[r2SCAN+rVV10] free-standing 2H-MoS2 monolayer with an adsorbed Se atom (remark: not checked against measurements): formation energy when neutral (from solid Se) = 1.18 eV
[r2SCAN+rVV10] extra W atom at an in-layer interstitial site of free-standing ML 2H-WSe2 at 2% tensile biaxial strain (remark: the same atoms are lower as another defect; not checked against measurements): formation energy when neutral (from bcc W) = 4.40 eV, formation energy when neutral (W-rich) = 4.40 eV, formation energy when neutral (Se-rich) = 5.98 eV
[rev-vdW-DF2] CH2 substituting for S in freestanding monolayer 2H-WS2 (remark: not checked against measurements): formation energy when neutral (from graphite, H2 gas and α-S) = 2.10 eV